[SevenNet-l3i5+D3(BJ) (machine-learned potential)] GeSnO4 in P21/c: ΔHf = -1.7 eV per atom
[DFT (PBE)] (100)-oriented Pd2GeSi surface in No. 31, 3.5 Å film: work function = 4.7 eV
[SevenNet-l3i5 (machine-learned potential)] Sb4Se3Te3 in C2/m: volume = 32 A^3/atom
[DFT (r2SCAN)] ZrSnSSe3 in No. 156, under +2.4% of biaxial strain in the (0001) plane: calculated width of the largest electronic gap close to EF = 0.726 eV, calculated electronic gap between occupied and empty levels = 0.726 eV
[DFT (PBE)] (110)-oriented Sc3InAlN5 surface in No. 107, 4.5 Å film (remark: doubtful: it includes the strain energy of another functional's geometry): surface energy γ = 0.9 J/m2
[DFT-LDA] VAg3 in Pm-3m, (111) surface, 7.2 Å film (remark: doubtful: it includes the strain energy of another functional's geometry): surface energy γ = 1.5 J/m2
[BLYP+D3(BJ)] In3AlP3As in Aem2: volume = 25 A^3/atom
[DFT-LDA] Ge5SSeTe3 in Cm, (010) surface, 8.2 Å film (remark: doubtful: it includes the strain energy of another functional's geometry): surface energy γ = 0.4 J/m2
[DFT-LDA] (11-20)-oriented CuGaS2 surface in No. 156, 7.5 Å film: ionization energy = 5.5 eV
[DFT (PBEsol)] (100)-oriented HfSiO4 surface in No. 31, 6.0 Å film: mean distance to the closest neighbouring atom = 1.745 angstrom, height difference between the highest and lowest nuclei in the film = 5.860 angstrom, shortest interatomic distance d_min = 1.629 angstrom
[PET-OMat-S (machine-learned potential)] InAl2N3 in No. 8: volume = 12 A^3/atom
[DFT (PBE)] Al2NP in R3m: a-axis lattice constant = 3.480 angstrom, lattice parameter c = 17.50 angstrom
[DFT (r2SCAN)] (001)-oriented GeSiO4 surface in No. 113, 16.7 Å film (remark: doubtful: it includes the strain energy of another functional's geometry): surface energy γ = 2.8 J/m2
[DFT (r2SCAN)] Ga3AlN4 in No. 8: mean nearest-neighbour (NN) distance of aluminum for a coordination number of 4 = 1.901 angstrom
[DFT (PBE)] PtNi2Cu2Al5 in P3m1, (11-20) surface, 4.0 Å film: near-Fermi-level density of states (DOS, window half-width ≈ 0.2 eV) = 0.612 states/eV per atom
[DFT-LDA] TiTaSi2 in No. 71: near-Fermi-level density of states (DOS, window half-width ≈ 0.4 eV) = 0.498 states/eV per atom
[DFT (PBE)] (0001)-oriented GaAlO3 surface in No. 148, 4.5 Å film: mean distance to the closest neighbouring atom = 1.822 angstrom, height difference between the highest and lowest nuclei in the film = 2.805 angstrom, shortest interatomic distance d_min = 1.800 angstrom
[DFT (r2SCAN)] (110)-oriented Ta5As4 surface in No. 87, 13.8 Å film: calculated band gap Eg = 0.0 eV
[DFT (PBEsol)] (11-20)-oriented ZnGePAs surface in No. 160, 7.8 Å film: electron affinity = 4.7 eV
[SevenNet-l3i5+D3(BJ) (machine-learned potential)] ScInO3 in No. 148: ΔHf = -2.6 eV per atom
[DFT (PBEsol)] Ta3NbC4 in No. 139: near-Fermi-level density of states (DOS, window half-width ≈ 0.4 eV) = 0.321 states/eV per atom
[DFT (PBEsol)] (11-20)-oriented CoCu surface in No. 187, 4.9 Å film: near-Fermi-level density of states (DOS, window half-width ≈ 0.2 eV) = 1.100 states/eV per atom, spin polarisation of the electronic states near the Fermi level = -69.97 %, max. atomic spin moment ms = 1.791 Bohr magnetons
[BLYP] (100)-oriented PdNi2 surface in No. 71, 5.3 Å film (remark: doubtful: it includes the strain energy of another functional's geometry): surface energy γ = 1.6 J/m2
[DFT (PBEsol)] VFe2Al in No. 225, Fe_Al^×, 32-atom cell: near-Fermi-level density of states (DOS, window half-width ≈ 0.4 eV) = 0.410 states/eV per atom, spin polarisation of the electronic states near the Fermi level = 7.26 %, total spin moment per cell = 4.547 Bohr magnetons, max. atomic spin moment ms = 2.725 Bohr magnetons
[r2SCAN+D3(BJ)] ZrMo3Te8 in No. 6, P_Te (site 3 of 8), 1 in 16: a-axis lattice constant = 6.551 angstrom, b = 3.488 angstrom, lattice parameter c = 13.65 angstrom, average distance from the dopant site to its 3 nearest neighbors = 2.475 angstrom, relative change in mean atomic volume = -0.235 %
[DFT (PBEsol)] Co4SiGe3 in Cm: min. optical phonon freq. at Γ (imag. as negative) = 122.7 cm^-1
[DFT (PBEsol)] (001)-oriented Si-I surface, 16.3 Å film, hydrogen-capped: electron affinity = 4.0 eV
[DFT (PBE)] (100)-oriented WIrO4 surface in No. 65, 6.5 Å film (remark: doubtful: it includes the strain energy of another functional's geometry): surface energy γ = 1.4 J/m2
[HSE06@PBE] Pb3SSeTe in No. 156: calculated minimum direct energy gap = 0.744 eV
[DFT (r2SCAN)] CrMoCN in No. 187, Si_C, 1 in 8: ΔE_sub = 2.4 eV
[PET-OMat-S (machine-learned potential)] Pb5S4Te in R-3m: ΔHf = -0.5 eV per atom
[DFT-LDA] TaNbC2 in P-6m2, (11-20) surface, 9.0 Å film: mean distance to the closest neighbouring atom = 2.140 angstrom, height difference between the highest and lowest nuclei in the film = 7.411 angstrom, shortest interatomic distance d_min = 2.017 angstrom